- Ta$_4$W$_7$O$_{31}$ (space group Cm): r2SCAN meta-GGA E$_f$ -2.5 eV per atom
- ScZr$_3$N$_4$ (space group Pm$\bar{3}$m): r2SCAN meta-GGA E$_f$ -2.0 eV per atom
- Ba$_2$LaGaTe$_3$Se$_2$ (space group Ima2): r2SCAN meta-GGA E$_f$ -1.7 eV per atom
- Ca$_3$GeO (space group Pnma): r2SCAN meta-GGA E$_f$ -1.7 eV per atom
- MgB2N2 (space group R-3m): r2SCAN+rVV10 E$_f$ -0.8 eV per atom
- Hf2WOs (space group Fm-3m): r2SCAN meta-GGA E$_f$ -0.2 eV per atom
- As$_2$Se$_2$S (space group C2/m): r2SCAN+rVV10 E$_f$ -0.1 eV per atom
- Zr$_2$O$_3$S (space group P4/nmm): r2SCAN meta-GGA E$_f$ -3.2 eV per atom
- ScInSeS (space group R3m): HSE06+D3 E$_f$ -1.4 eV per atom
- ordered Cd$_{0.5}$Zn$_{0.5}$S (space group I$\bar{4}$2d): r2SCAN+rVV10 E$_f$ -0.9 eV per atom
- IrPTe (space group Pbca): HSE06 hybrid DFT E$_f$ -0.7 eV per atom
- Sc4SnS8 (space group C2/m): r2SCAN meta-GGA E$_f$ -1.8 eV per atom